Computed values

According to LC-ωPBE-D3(BJ)/SMD//B3LYP-D4, the aqueous cleavage of the Si-O bond of Si(OH)3-OSi(OH)3 (a cluster model of SiO2) by water (helped by NH4⁺) (3 further explicit waters, etchant at 1 mol/L, associative path) (remark: this method missed its lab check) has a maximum Gibbs energy rise from the reactants or any minimum to a later transition state at 25 °C of 82.1 kJ mol⁻¹ and a log10(k_Eyring/s⁻¹) per bond at 25 °C with 1 mol/L etchant of -1.6.
According to LC-ωPBE-D3(BJ)/SMD//B3LYP-D4, the aqueous cleavage of the B-N bond of B(OH)2-NHBH2 (a cluster model of boron nitride) by HF with H3O⁺ (3 further explicit waters, etchant at 1 mol/L, its parts already together, associative path) (remark: this method missed its lab check) has a maximum Gibbs energy rise from the reactants or any minimum to a later transition state at 25 °C of 64.3 kJ mol⁻¹ and a lg(k/s⁻¹) per bond from Eyring theory at 25 °C and c(preassociated etchant) = 1 mol/L of 1.5.
At the PBE0-D3(BJ)/SMD//B3LYP-D4 level, the aqueous oxidation of the Ge-Ge bond of GeH3-GeH3 (a cluster model of germanium) by H2O2 (3 further explicit waters, etchant at 1 mol/L, one-step oxidation) (remark: this method missed its lab check; B3LYP-D4 and ωB97M-V disagree, so the saddle may be misplaced; ωB97M-V's barriers for Ge and SiGe are far above those from measured etch rates) shows a maximum Gibbs energy rise from the reactants or any minimum to a later transition state at 25 °C of 156.2 kJ mol⁻¹ and a log10(k_Eyring/s⁻¹) per bond at 25 °C with 1 mol/L etchant of -14.6.
According to PBE0-D3(BJ)/SMD//B3LYP-D4, the aqueous cleavage of the Si-F bond of SiF3-F by HO2⁻ (keeping its O-O bond) (3 further explicit waters, etchant at 1 mol/L, an alternative to the lowest path found, associative path) (remark: this method missed its lab check; rough, as a constrained structure stands in for a saddle) has a maximum Gibbs energy rise from the reactants or any minimum to a later transition state at 25 °C of 71.1 kJ mol⁻¹.
At the ωB97M-V/SMD//B3LYP-D4 level, the aqueous cleavage of the Al-O bond of AlF2(H2O)-OAl(OH)2(H2O) (a cluster model of Al2O3) by acid hydrolysis with H3O⁺ (3 further explicit waters, etchant at 1 mol/L, hydrolysis) (remark: this method missed its lab check; the metal has fewer neighbors than in many solids, so may react far more easily than its film; the metal may hold too few waters; ωB97M-V's barriers on metals are below measured ones; forms with a further bridge, which can be much lower, were left out) shows a maximum Gibbs energy rise from the reactants or any minimum to a later transition state at 25 °C of 53.0 kJ mol⁻¹ and a log10(k_Eyring/s⁻¹) per bond at 25 °C with 1 mol/L etchant of 3.5.
According to ωB97M-V/SMD//B3LYP-D4, the aqueous cleavage of the Si-H bond of Si(SiH3)(NH2)(OH)-H (a cluster model of silicon with nitrogen) by HF (3 further explicit waters, etchant at 1 mol/L, associative path) (remark: this method missed its lab check; probably overstates the barrier, as another protonated group would leave first) has a Δ‡G at 25 °C (greatest increase from the reactants or any preceding local minimum, counting those off the path) of 97.7 kJ mol⁻¹, a log10(k_Eyring/s⁻¹) per bond at 25 °C with 1 mol/L etchant of -4.3 and a decimal logarithm of the second-order Eyring rate coefficient per bond in dm³ mol⁻¹ s⁻¹ at 25 °C and infinite dilution of 2.8.
According to r2SCAN-D4/SMD//B3LYP-D4, the aqueous cleavage of the Si-O bond of SiH-O at a corner of the cage Si4O6, whose other corners bear H (a cluster model of hydrogen silsesquioxane) by water (helped by H3PO4) (3 further explicit waters, etchant at 1 mol/L, associative path) (remark: this method missed its lab check; a lower path may exist) has a maximum Gibbs energy rise from the reactants or any minimum to a later transition state at 25 °C of 52.6 kJ mol⁻¹ and a log10(k_Eyring/s⁻¹) per bond at 25 °C with 1 mol/L etchant of 3.6.
At the LC-ωPBE-D3(BJ)/SMD//B3LYP-D4 level, the aqueous cleavage of the Si-Si bond of SiH2(OH)-SiH2BH3⁻ (a cluster model of boron-doped silicon) by water (3 further explicit waters, in pure water, an alternative to the lowest path found, associative path) (remark: this method missed its lab check) shows a maximum Gibbs energy rise from the reactants or any minimum to a later transition state at 25 °C of 189.8 kJ mol⁻¹.
At the LC-ωPBE-D3(BJ)/SMD//B3LYP-D4 level, Si–N bond cleavage in the silicon nitride cluster model Si(NH2)2(OH)-NHSiH3 by HF with H3PO4 in aqueous solution (3 further explicit waters, etchant at 1 mol/L, its parts already together, associative path) (remark: this method missed its lab check; the vibrations don't confirm a saddle; probably overstates the barrier, as another protonated group would leave first; ωB97M-V's Si-N barriers are far below those from measured etch rates) shows a Δ‡G at 25 °C (greatest increase from the reactants or any preceding local minimum, counting those off the path) of 74.7 kJ mol⁻¹ and a lg(k/s⁻¹) per bond from Eyring theory at 25 °C and c(preassociated etchant) = 1 mol/L of -0.3.
According to ωB97M-V/C-PCM//B3LYP-D4, the wet-chemical oxidation of the Ge-Ge bond in a GeH(GeH3)F-GeH3 cluster representing germanium by aqueous PAA (peracetic acid) (3 further explicit waters, etchant at 1 mol/L, an alternative to the lowest path found, one-step oxidation) (remark: this method missed its lab check; probably too high, as this functional overestimates saddles with a long O-O bond; ωB97M-V's barriers for Ge and SiGe are far above those from measured etch rates) has a maximum Gibbs energy rise from the reactants or any minimum to a later transition state at 25 °C of 135.5 kJ mol⁻¹.
According to LC-ωPBE-D3(BJ)/SMD//B3LYP-D4, aqueous-phase rupture of the Sn–O linkage by NH3 in a tin-oxo photoresist modeled as the cluster Sn(CH3)(OH)2-OSn(OH)2CH3 (3 further explicit waters, etchant at 1 mol/L, an alternative to the lowest path found, a path on which the metal first binds the new group) (remark: this method missed its lab check; the metal has fewer neighbors than in many solids, so may react far more easily than its film; the metal may hold too few waters; ωB97M-V's barriers on metals are below measured ones; forms with a further bridge, which can be much lower, were left out) has a maximum Gibbs energy rise from the reactants or any minimum to a later transition state at 25 °C of 26.5 kJ mol⁻¹.
At the ωB97M-V/C-PCM//B3LYP-D4 level, Si-Si scission by F⁻(aq) (Si model cluster: SiH2(OH)-Si(OH)3) (3 further explicit waters, etchant at 1 mol/L, associative path) (remark: this method missed its lab check) shows a maximum Gibbs energy rise from the reactants or any minimum to a later transition state at 25 °C of 56.4 kJ mol⁻¹ and a log10(k_Eyring/s⁻¹) per bond at 25 °C with 1 mol/L etchant of 2.9.
According to PBE0-D3(BJ)/SMD//B3LYP-D4, aqueous-phase Si–N bond breaking by HF in silicon nitride modeled by the Si(NH2)F2-NH2 cluster (3 further explicit waters, etchant at 1 mol/L, associative path) (remark: this method missed its lab check; ωB97M-V's Si-N barriers are far below those from measured etch rates) has a maximum Gibbs energy rise from the reactants or any minimum to a later transition state at 25 °C of 53.3 kJ mol⁻¹ and a log10(k_Eyring/s⁻¹) per bond at 25 °C with 1 mol/L etchant of 3.5.
According to PBE0-D3(BJ)/SMD//B3LYP-D4, the H2O2-induced oxidation in water of the Si–Ge linkage in a SiH2F–GeH3 cluster representing SiGe (3 further explicit waters, etchant at 1 mol/L, multistep oxidation) (remark: this method missed its lab check; ωB97M-V's barriers for Ge and SiGe are far above those from measured etch rates) has a maximum Gibbs energy rise from the reactants or any minimum to a later transition state at 25 °C of 67.2 kJ mol⁻¹ and a log10(k_Eyring/s⁻¹) per bond at 25 °C with 1 mol/L etchant of 1.0.
According to ωB97M-V/C-PCM//B3LYP-D4, the oxidation of the SiGe model compound Ge(SiH3)(OH)2–H at the Ge–H bond with HO2⁻ in aqueous solution (3 further explicit waters, etchant at 1 mol/L, an alternative to the lowest path found, multistep oxidation) (remark: this method missed its lab check; probably too high, as this functional overestimates saddles with a long O-O bond; ωB97M-V's barriers for Ge and SiGe are far above those from measured etch rates) has a maximum Gibbs energy rise from the reactants or any minimum to a later transition state at 25 °C of 96.8 kJ mol⁻¹.
At the PBE0-D3(BJ)/SMD//B3LYP-D4 level, the aqueous cleavage of the Ge-O bond of GeCl(OH)2-OGeH3 (a cluster model of GeO2) by F⁻ (3 further explicit waters, etchant at 1 mol/L, an alternative to the lowest path found, associative path) (remark: this method missed its lab check) shows a maximum Gibbs energy rise from the reactants or any minimum to a later transition state at 25 °C of 70.4 kJ mol⁻¹.